Simulation summary

## Rb2LiTcO4 [I-4]
PBEsol results
remark: doubtful
mean electronic relative permittivity: 4.929
long-wavelength refractive index (mean over directions): 2.220

## Ni2 Ta1 [P6/mmm, #191]
rMS-RPBEl results
formation energy: -0.17 eV/atom

## Ge1 O2 [Pna2$_{1}$, #33]
LDA results
calculated band gap: 3.67 eV
experimental value: Ge1 O2 (rutile, P42/mnm): optical gap = 5.35 eV (direct-allowed transition)

## Ba2 Bi2 Cu1 Li1 [P$\bar{6}$m2, #187]
HSE06 results
remark: doubtful: it includes the strain energy of another functional's geometry
formation energy: -0.86 eV/atom